Calculations on a (001)-oriented surface of NiHfSi2 (P4/nmm, tetragonal) (alternate slab termination, spin-restricted) with r²SCAN yield a γ_surf of 2.19 J/m².

With r²SCAN+U, we obtain for a (100)-oriented surface of magnesiochromite (Cr2MgO4) (remark: may be polar) a γ_surf of 2.05 J/m².

With r²SCAN, we obtain for a (001)-oriented surface of AlFe3Mn4 (P4mm, tetragonal) a γ_surf of 1.61 J/m².

Calculations on a (211)-oriented surface of Pd5AgS8 (F-43m, cubic) with r²SCAN yield a γ_surf of 0.65 J/m².

With r²SCAN, we obtain for a (111)-oriented surface of TlCu2Th2 (Cmmm, orthorhombic) a γ_surf of 1.18 J/m².

With r²SCAN+rVV10, we obtain for the (041) surface of YScAl (Cmcm) a γ_surf of 1.48 J/m².

Calculations on a (100)-oriented surface of Mg12Nd (I4/mmm, tetragonal) with r²SCAN yield a γ_surf of 0.83 J/m².

With r²SCAN+rVV10, we obtain for a (310)-oriented surface of Bi4Au3Sm3 (I-43d, cubic) (remark: may be polar) a γ_surf of 1.07 J/m².

With r²SCAN, we obtain for the (01-12) surface of Mg2PdCu3 (R-3m) a γ_surf of 1.41 J/m².

Calculations on a (100)-oriented surface of Pd5Se4 (I4/m, tetragonal) with r²SCAN yield a γ_surf of 0.44 J/m².

Calculations on a (110)-oriented surface of PtSr2N2 (I4/mmm, tetragonal) with r²SCAN yield a γ_surf of 0.62 J/m².

Calculations on the (101) surface of Hf2Zn (I4/mmm) with r²SCAN yield a γ_surf of 2.09 J/m².

Calculations on a (012)-oriented surface of Ga9Ag2Sr3 (Immm, orthorhombic) with r²SCAN yield a γ_surf of 0.79 J/m².

With r²SCAN, we obtain for a (01-18)-oriented surface of Ba3Sb2O8 (R-3m, rhombohedral) a γ_surf of 0.67 J/m².

With r²SCAN+rVV10, we obtain for the (1-10) surface of Hg7In32TcSe24 (P1) (remark: perhaps lowered by a distortion) a γ_surf of 0.44 J/m².

With r²SCAN, we obtain for the (110) surface of WMo8 (I4/mmm) a γ_surf of 3.04 J/m².

Calculations on a (102)-oriented surface of Ga7ScAg16B8S32 (I-4, tetragonal) with r²SCAN yield a γ_surf of 0.41 J/m².

Calculations on a (100)-oriented surface of Sc3AsTe3 (I4132, cubic) with r²SCAN+rVV10 yield a γ_surf of 0.59 J/m².

Calculations on the (102) surface of Pr2CuAg (P4/mmm) with r²SCAN yield a γ_surf of 0.88 J/m².

With r²SCAN, we obtain for a (10-12)-oriented surface of Zn2Ca (P63/mmc, hexagonal) a γ_surf of 0.90 J/m².

Calculations on the (210) surface of LaPdBi (F-43m) with r²SCAN+rVV10 yield a γ_surf of 1.15 J/m².

With r²SCAN, we obtain for a (101)-oriented surface of InCd2LiS4 (I-42m, tetragonal) a γ_surf of 0.56 J/m².

With r²SCAN, we obtain for a (100)-oriented surface of ullmannite-type IrSbSe a γ_surf of 1.19 J/m².

Calculations on a (11-3)-oriented surface of Ga2Ag5 (C2/c, monoclinic) with r²SCAN yield a γ_surf of 0.88 J/m².